When Ni2BiBr (space group No. 187) (at 10 GPa) is calculated with LDA, the calculated band gap is 0.0 eV.
When Fe3PtNi3 (space group No. 160) (-2.4% biaxial strain in the (0001) plane) is calculated with LDA, the net magnetic moment is 1.4 μB per atom.
We ran vdW-DF-cx on ordered W0.5Mo0.5O3 (space group No. 85) (remark: doubtful) and found that its hole mass (harmonic mean over directions) is 1.822 m_e.
When MgCu2-type SrAl2 (space group No. 227) is calculated with PET-OMAD-S (machine-learned potential), the formation energy is -0.3 eV per atom.
We ran PBE+D3(BJ) on 1T-platinum ditelluride and found that its bulk modulus is 72 GPa.
When SrCuSb (space group No. 194) (+2% uniaxial strain along [0001]) is calculated with r2SCAN, the volume is 27 Å³ per atom.
We ran r2SCAN on HfGeO4 (hafnium germanate) (space group No. 115) (at 16 GPa) and found that its mean electron effective mass is 0.29 electron masses.
When CaSnBi2 (space group No. 123) is calculated with PET-OMAD-S (machine-learned potential), the volume is 28 Å³ per atom.
We ran PBE on β-tin(IV) nitride and found that its volume is 17 Å³ per atom.
We ran PET-MAD-S 1.6 (machine-learned potential) on ZrMoN2 (space group P-3m1) and found that its lowest optical phonon at the zone centre (negative if imaginary) is 159.7 cm⁻¹.
We ran PBE on Ti2Mo5CrN8 (space group P3m1) (+3% biaxial strain in the (0001) plane, other dimensions held) and found that its density of states within about 0.4 eV of the Fermi level is 0.596 states/eV per atom, its energy relative to the unstrained cell is 36.08 meV/atom and its mean in-plane stress, positive in tension is 18.50 GPa.
When CrTaC2 (space group No. 123) is calculated with PBE, the longitudinal speed of sound in a polycrystal is 7.067 km/s, the transverse speed of sound in a polycrystal is 4.216 km/s and the elastic Debye temperature is 637.6 K.
We ran MACE-MPA-0 (machine-learned potential) on La2FeZrS6 (space group No. 225) (remark: without LO-TO splitting) and found that its highest zone-center phonon frequency is 424 cm⁻¹.
We ran LDA on ZnSiSb2 (space group P3m1) (+1.2% uniaxial strain along [0001]) and found that its density of states within about 0.2 eV of the Fermi level is 0.283 states/eV per atom, its energy relative to the unstrained cell is 1.218 meV/atom and its uniaxial stress, positive in tension is 1.142 GPa.
When a two-dimensional (2D) nanosheet of ordered Bi2S1.5Se1.5 is calculated with PBE+D3 (remark: doubtful), the ionization potential is 5.8 eV.
When ordered In0.5Ga0.5Sb (space group No. 156) (+1.5% shear strain between [11-20] and [1-100]) is calculated with PET-MAD-S 1.6 (machine-learned potential), the lowest optical phonon at the zone centre (negative if imaginary) is 41.13 cm⁻¹.